{"compound": "FePtPd2Ni12", "space_group": "Pmm2, No. 25", "system": "neutral vacancy on the Ni sublattice (V_Ni) (site 5 of 8), 32-atom supercell, elemental reference states", "method": "PET-OMat-S (machine-learned potential)", "formation enthalpy [eV]": 1.1}
{"compound": "MgNiSi3", "space_group": "I4mm", "system": "neutral Si-on-Mg antisite, 25-atom cell, from the pure elements", "method": "HSE06 hybrid DFT", "remark": "doubtful: it includes the strain energy of another functional's geometry", "formation enthalpy [eV]": 1.5}
{"compound": "ZnTe", "space_group": "P-3m1", "system": "neutral Te-on-Zn antisite, 36-atom cell, Zn-rich", "method": "r²SCAN+D3(BJ)", "formation enthalpy [eV]": 3.5}
{"compound": "TiVW4N6", "space_group": "Pm, No. 6", "system": "neutral vacancy on the N sublattice (v_N) (site 1 of 6), 24-atom supercell, elemental reference states", "method": "r²SCAN+SOC", "remark": "doubtful: it includes the strain energy of another functional's geometry", "formation enthalpy [eV]": 1.5}
{"compound": "ordered TiIrCoGa0.5Al0.5", "space_group": "P-4m2, No. 115", "system": "neutral Al-on-Ga antisite defect (Al_Ga), 32-atom supercell, elemental reference states", "method": "GGA-PBEsol", "formation enthalpy [eV]": -0.6}
{"compound": "NiAgCu2Al6", "space_group": "Cm, No. 8", "system": "neutral Ag-on-Al antisite defect (Ag_Al) (site 3 of 6), 30-atom supercell, elemental reference states", "method": "vdW-DF2", "remark": "doubtful: it includes the strain energy of another functional's geometry", "formation enthalpy [eV]": 0.4}
{"compound": "ZrIn6", "space_group": "Fm-3m, No. 225", "system": "neutral In-on-Zr antisite defect (In_Zr), supercell size: 28 atoms, chemical potential limit: In-rich", "method": "HSE06 hybrid DFT", "remark": "doubtful: it includes the strain energy of another functional's geometry", "formation enthalpy [eV]": 1.3}
{"compound": "Nb3Mo4", "space_group": "R3m, No. 160", "system": "neutral Mo-on-Nb antisite defect (Mo_Nb) (site 3 of 3), supercell size: 28 atoms, chemical potential limit: Mo-rich", "method": "BEEF-vdW", "remark": "doubtful: it includes the strain energy of another functional's geometry", "formation enthalpy [eV]": -0.2}
{"compound": "TaV2Fe3", "space_group": "P4/mmm, No. 123", "system": "neutral vacancy on the vanadium sublattice (v_V), 24-atom supercell, elemental reference states", "method": "PET-OMat-S (machine-learned potential)", "formation enthalpy [eV]": 2.6}
{"compound": "Ba2ZrFeO6", "space_group": "I4/mmm, No. 139", "system": "neutral vacancy on the O sublattice (V_O), 30-atom supercell, elemental reference states", "method": "GAM", "remark": "doubtful: it includes the strain energy of another functional's geometry", "formation enthalpy [eV]": 1.0}
{"compound": "Zn4Al3", "space_group": "P63/m", "system": "neutral Zn-on-Al antisite, 28-atom cell, Al-rich", "method": "MS-PBEl", "remark": "doubtful: it includes the strain energy of another functional's geometry", "formation enthalpy [eV]": -0.2}
{"compound": "Sr2LaRh", "space_group": "Cm, No. 8", "system": "neutral interstitial La (La_i), 36-atom supercell, elemental reference states", "method": "r²SCAN+SOC", "remark": "doubtful: it includes the strain energy of another functional's geometry", "formation enthalpy [eV]": 0.9}
{"compound": "Nb2RuPd5", "space_group": "Pbam, No. 55", "system": "neutral Pd-on-Ru antisite defect (Pd_Ru), 32-atom supercell, elemental reference states", "method": "GGA-PBEsol", "formation enthalpy [eV]": 0.4}
{"compound": "Sc4RuCo", "space_group": "I422", "system": "neutral Sc-on-Co antisite, 24-atom cell, from the pure elements", "method": "AM05", "remark": "doubtful: it includes the strain energy of another functional's geometry", "formation enthalpy [eV]": 1.6}
{"compound": "WTiMo2S8", "space_group": "P3m1", "system": "neutral W-on-Mo antisite (site 2 of 2), 36-atom cell, from the pure elements", "method": "MACE-MPA-0 (machine-learned potential)", "remark": "doubtful: it includes the strain energy of another functional's geometry", "formation enthalpy [eV]": 0.2}
{"compound": "Cd4Hg2S3Se3", "space_group": "Pmm2, No. 25", "system": "neutral interstitial Hg (Hg_i), 24-atom supercell, elemental reference states", "method": "PET-MAD-S 1.6 (machine-learned potential)", "formation enthalpy [eV]": 1.9}